First-principles data

Q: What does PBEsol on HSE06 geometries give for Mo_Al in α-Al2O3 in R-3c (charge -1, spin 1, about C3 symmetry, nucleus: Mo with 6 O at 2.10 to 2.12 Å, part of the defect and with the most spin) (remark: not checked against measurements)?
A: The ⁹⁵Mo quadrupolar coupling constant C_Q is 6.74 MHz.